Ba2ZrSnO6 [#123] | DFT-PBEsol | volume 14.4 Å³ per atom